Calculated properties

compound & symmetry & case & functional & remark & result & measured \\
\hline
Mg2GeSiN4 & P21 & point defect Al_Mg (site 1 of 2), 1 in every 8 substituted & DFT-r2SCAN & - & lattice constant a 5.404 Å; lattice constant b 5.067 Å; lattice constant c 6.532 Å; mean distance from the doped site to its 4 nearest neighbours 1.919 Å; change in volume per atom 0.266 % & - \\
Al2MnCu (110) surface & P4/mmm & 5.9 Å slab & DFT-r2SCAN & - & work function 4.70 eV & - \\
NaIO2F2 & Cmcm & - & DFT-HSE06 & - & calculated widest gap near the Fermi level 6.004 eV; calculated gap between filled and empty levels 6.004 eV & - \\
α-SnO & - & two-dimensional (2D) nanosheet, 1L & optB86b-vdW & - & electron affinity 2.53 eV & SnO (P4/nmm): electron affinity = 3.8 eV (printed film about 4 nm thick, UPS) \\
SnGeSi2O8 & Immm & - & DFT-PBEsol & - & mean electron effective mass 0.31 electron masses & - \\
MgPb (11-20) surface & R-3m & 8.9 Å slab & WC & - & work function 3.72 eV & - \\
PbSnSSe & R3m & - & PET-OMat-S (machine-learned potential) & - & lowest optical phonon at the zone centre (negative if imaginary) 20.73 cm⁻¹ & - \\
In2SiGeO7 & Cm & - & DFT-PBE & - & highest zone-centre vibration of the computed cell 1041 cm⁻¹; energy of mixing from In2Ge2O7 and In2Si2O7 in the C2/m structure 4.866 meV/atom & - \\
In2GaSb2As & Cm & point defect Mg_Ga, 1 in every 6 substituted & DFT (LDA) & doubtful: it includes the strain energy of another functional's geometry & substitution energy 0.21 eV & - \\
ScInN2 (10-10) surface & R-3m & 4.7 Å slab & DFT (LDA) & doubtful: it includes the strain energy of another functional's geometry & surface energy 2.76 J/m² & - \\
ScInAl2O6 & R3 & - & DFT-PBEsol & - & density 5.148 g/cm³; mean distance to the nearest neighbour 1.925 Å; lattice constant a 5.110 Å; lattice constant c 13.25 Å; mean distance from Sc to its 6 nearest neighbours 2.129 Å; mean distance from In to its 6 nearest neighbours 2.193 Å & - \\
Cd3F2Br4 & I4/mmm & - & HSE06@PBE & - & calculated smallest direct gap 2.993 eV & - \\